Crystal  System  Functional  Remark  Result
reaction Si3H8* → SiH3SiH2SiH2* + H* on Si-terminated MnP-type RhSi(011) (axes b < a < c) precovered with 4.4 PF3 per nm²  surface cell area 1.58 nm²  rev-vdW-DF2  the saddle has no imaginary mode on a rigid slab  Si-H bond length in the transition state (breaking bond) 1.65 Å; Bader charge on the adsorbate in the transition state (net) 0.17 e; zero-point vibrational energy correction to the forward reaction barrier -0.01 eV
Si3H8* + Cl* → SiH3SiH2SiH2* + HCl* step on C54-structured TiSi2(131) with Si/Ti termination, Miller indices referred to axes a < b < c  -  rev-vdW-DF2  close to its periodic image, so may depend on the cell's size; a reactant or product has no intact minimum  Si-H bond length in the transition state (breaking bond) 2.33 Å; H–Cl distance in the transition state, forming bond 1.52 Å; ν‡ (magnitude of the imaginary frequency, fixed slab) 520 cm⁻¹; Bader charge on the adsorbate in the transition state (net) -1.54 e; zero-point vibrational energy correction to the forward reaction barrier -0.09 eV
dissociation SiH2I2* → SiHI2* + H* on the mixed Ni/Si-terminated NiSi(111) surface precovered with 1.9 dmap per nm²  1.54 nm² cell, dmap: 1-dimethylamino-2-propoxide  rev-vdW-DF2  the layer has a lower arrangement that the search missed  Si-H bond length in the transition state (breaking bond) 1.97 Å; ν‡ (magnitude of the imaginary frequency, fixed slab) 290 cm⁻¹; Bader charge on the adsorbate in the transition state (net) -0.37 e; zero-point vibrational energy correction to the forward reaction barrier -0.06 eV